Computed values

tetragonal SrTiO3 (space group I4/mcm), Au substituting for Ti, 1 in 8 by GAM → substitution energy 10.22 eV
Ta2S3, (110) film, about 11 Å thick, with Nb for the outermost Ta by r²SCAN → E<sub>vac</sub> − E<sub>VBM</sub> 3.31 eV